Calculated properties

Formula	Space group	Method	Remark	Alloy formation enthalpy from the Cmcm parent compounds Y3TaO7 and Y3NbO7 [meV/atom]
Y6TaNbO14	C2/m	DFT-HSE06	doubtful: it includes the strain energy of another functional's geometry	0.006